{"formula": "CS₂ (carbon disulfide)", "sg": "Cmce", "case": "(111) surface plane", "xc": "r²SCAN+rVV10", "γ_surf [J/m2]": 0.1}
{"formula": "RbGa5SnP6", "sg": "P3m1", "case": "(0001) surface", "xc": "r2SCAN", "remark": "may be polar", "γ_surf [J/m2]": 0.5}
{"formula": "WMoTe2S2", "sg": "Pmn21", "case": "(110) surface", "xc": "r²SCAN+rVV10", "γ_surf [J/m2]": 0.6}
{"formula": "Rb2Mo3O10", "sg": "C2/c", "case": "(110) surface", "xc": "r2SCAN", "γ_surf [J/m2]": 0.2}
{"formula": "GdMnCu4", "sg": "F-43m", "case": "(311) surface", "xc": "r2SCAN", "γ_surf [J/m2]": 1.4}
{"formula": "TaCuSi(10-10) slab", "sg": "P-62m", "xc": "r2SCAN", "γ_surf [J/m2]": 2.2}
{"formula": "Rb2O2", "sg": "Immm", "case": "(011) surface", "xc": "r2SCAN", "γ_surf [J/m2]": 0.2}
{"formula": "CaTa₃ON₅(100) slab", "sg": "Ama2", "xc": "r2SCAN", "γ_surf [J/m2]": 1.2}
{"formula": "Ag₂Te₃(10-17) slab", "sg": "R-3m", "xc": "r²SCAN+rVV10", "remark": "perhaps lowered by a distortion", "γ_surf [J/m2]": 0.5}
{"formula": "TmLuO₃(01-12) slab", "sg": "R-3", "xc": "r²SCAN+rVV10", "γ_surf [J/m2]": 1.5}
{"formula": "CaInO2", "sg": "R-3m", "case": "(0001) surface", "xc": "r2SCAN", "remark": "perhaps lowered by a distortion", "γ_surf [J/m2]": 0.2}
{"formula": "TlHg₃Cd₃GeSb₃Se₁₂(10-11) slab", "sg": "R3", "xc": "r²SCAN+rVV10", "γ_surf [J/m2]": 0.4}